First-principles data

Pd$_2$CaO$_4$ [No. 88]
functional: PBEsol+DMFT
largest lasting moment of a d shell in the paramagnet: 0.181 μB
largest instantaneous moment of a d shell: 1.151 μB

Ba$_3$SiCl$_2$ [No. 71], (100) surface plane, 4.7-Å-thick slab
functional: HSEsol
calculated band gap: 0.56 eV

UAsTe [No. 129], (100) surface plane, 10.2-Å-thick slab
functional: DFT (PBEsol)
net magnetic moment: 0.62 μB per atom

PtBa$_6$S$_5$ [No. 12]
functional: DFT-LDA
calculated widest gap near the Fermi level: 2.614 eV
calculated gap between filled and empty levels: 2.614 eV

Sn$_2$CuAu [No. 1], neutral Sn-on-Cu antisite (Sn$_{Cu}$) (site 1 of 3), 24-atom supercell, referenced to the pure elements
functional: WC
remark: doubtful: it includes the strain energy of another functional's geometry
formation energy: 0.58 eV

HfNb2Ge, (001) film, about 8 Å thick (on the ordered crystal's own axes), with Zr for the outermost Nb
functional: HSE12s
work function: 4.04 eV

TiHfAsP [No. 187], Zr substitutional on Hf (Zr$_{Hf}$), substitution level 1/8
functional: DFT-LDA
remark: doubtful: it includes the strain energy of another functional's geometry
substitution energy: -0.21 eV

FeCaPN [No. 129]
functional: r²SCAN+SOC
calculated band gap: 0.00 eV